Crystal; Case; Theory; Remark; Thermochemical onset at 0 K [eV]
gas-phase dissociative ionization e⁻ + SbH(NEtMe)2 → SbH(NEtMe)⁺ + NEtMe + 2 e⁻; -; B2GP-PLYP-D3(BJ)//ωB97X-D3(BJ); not checked against measurements; 8.68
gas-phase dissociative ionization e⁻ + Zr(OMe)4(OMe2) → Zr(OMe)3(OMe2)⁺ + OCH3 + 2 e⁻; -; B2GP-PLYP-D3(BJ)//ωB97X-D3(BJ); not checked against measurements; 9.02
the gas-phase dissociative ionization e⁻ + Hf(OMe)4(SMe2) → Hf(OMe)4⁺ + Me2S + 2 e⁻; -; PBE0-D3(BJ)//ωB97X-D3(BJ); not checked against measurements; 9.34
gas-phase dissociative electron attachment e⁻ + Cu(nacnac)(NH3) → Cu(NH3)⁻ (as loosely held pieces) + nacnac; nacnac: N,N'-dimethyl-2,4-pentanediiminato; ωB97M-V//ωB97X-D3(BJ); not checked against measurements; 2.92